Calculated properties

With r2SCAN+rVV10, we obtain for a surface Cu atom (bonded to 9 Cu, and to Cl and Al of the adsorbate; 0.1 Å above the adsorbate-free surface's top heavy atom; one of 2 alike) beside intact adsorbed AlCl3 on clean Cu(111) (θ = 1.14 nm⁻²) a shortest Cu-Cu bond distance of 2.52 Å, a maximum bond distance r_max(Cu–Cu) of 2.56 Å, a distance from surface Cu to the bonded Cl atom of the adsorbate of 2.52 Å and a distance from surface Cu to the bonded Al atom of the adsorbate of 2.66 Å.